DFT results

tetragonal dichromium boride(100) surface, 5.1 Å slab by PBEsol+SOC (remark: doubtful: the result may owe much to the strain of another method's geometry) → vacuum work function 3.80 eV [measured: Cr2B (phase not stated): work function 2.58 eV (298 K)]
IrPd3As8(0001) surface in No. 148, 3.5 Å slab by GGA-PBEsol (remark: doubtful: the cells may differ in a second way, such as a distortion that only some of them made, so their differences needn't come from the stated change) → vacuum work function 4.82 eV
CoPt2(001) surface in No. 63, 5.7 Å slab by LDA → vacuum work function 5.43 eV
MoPd2 in Cmcm, (100) surface, 16.4 Å film by HSE → vacuum work function 4.98 eV
NbW2(100) surface in No. 65, 9.5 Å slab by HSE → vacuum work function 4.21 eV
Hf5PtZn4(101) surface in No. 123, 6.5 Å slab by r2SCAN+D3(BJ)-ATM+SOC → vacuum work function 4.12 eV
Fe5CoPt4(110) surface in No. 47, 4.3 Å slab by HSE → vacuum work function 4.66 eV
VCrMnGe(110) surface in No. 216, 4.1 Å slab by r2SCAN+rVV10 (remark: doubtful) → vacuum work function 4.44 eV
Pt5Ag6, film, in (100) orientation,, ~9 Å slab cut parallel to {211} of the cubic parent structure, with Ni occupying the outermost Pt sites by HSE03 (remark: doubtful) → vacuum work function 4.36 eV
Pd4Ag3(001) surface in No. 139, 14.0 Å slab by r2SCAN+D3(BJ)-ATM → vacuum work function 4.32 eV
MgPd2As, film, in (001) orientation,, around 8 Å in thickness, indices relative to the ordered structure's axes, outermost Mg exchanged for Zn by HSE → vacuum work function 4.95 eV
AlNbCN(11-20) surface in No. 156, 8.1 Å slab by HSE → vacuum work function 3.62 eV
Si4C3Sn in R3m, (11-20) surface, 8.3 Å film by r²SCAN → vacuum work function 4.90 eV
Mg4Cu2Zn in R-3m, (0001) surface, 21.1 Å film by N12 → vacuum work function 3.06 eV
MnPtCuAl(110) surface in No. 216, 4.2 Å slab by r²SCAN → vacuum work function 4.37 eV
RhSn4(110) surface in No. 68, 11.1 Å slab by GGA-PBEsol → vacuum work function 4.23 eV
NbNi2Al in P4/mmm, (110) surface, 13.7 Å film by r2SCAN+rVV10 → vacuum work function 4.50 eV
V8W(100) surface in No. 139, 8.9 Å slab by WC → vacuum work function 3.18 eV
SiC in Amm2, (010) surface, 15.7 Å film by LDA → vacuum work function 4.50 eV [measured: SiC (phase not stated): work function 3.5 eV (thermionic emission)]
ScGe3(001) surface in No. 63, 3.8 Å slab by HSE → vacuum work function 4.17 eV
BaGa2Al4, (110) film, about 9 Å thick (on the ordered crystal's own axes), with Si for the outermost Ga by r²SCAN → vacuum work function 3.87 eV
Cs2NbBr2I4 in C2/m, (110) surface, 13.6 Å film by r²SCAN → vacuum work function 3.81 eV
PdNiIn3 in P-3m1, (10-10) surface, 11.5 Å film by LDA → vacuum work function 4.47 eV
PtGaS(001) surface in No. 4, 8.4 Å slab by HISS (remark: doubtful) → vacuum work function 5.14 eV